Crystal, System, Functional, Remark, "lg of the uptake rate on TiN(100) relative to that on SiO2, at 250 °C", "lg of the uptake rate on TiN(100) relative to that on SiO2, at 400 °C", "lg of the uptake rate on TiN(100) relative to that on SiO2, at 550 °C"
"bare TiN(100) vs. a-SiO2, σ(OH) = 4.1 nm⁻²", "initial uptake of WF6 after the inhibitor aniline (100 Pa; a full layer wherever it stays), P_prec = 10 Pa", transition-state theory on rev-vdW-DF2//r2SCAN+rVV10 (no better than guessing on published processes), "this method missed its lab check on sticking probabilities; first steps on ideal surfaces, not a film's selectivity; one patch of a glass that a learned potential made; the slab has a lower form; this approach missed its lab check on selectivity; uptake on TiN(100) is rough", -8.9, -6.6, -5.1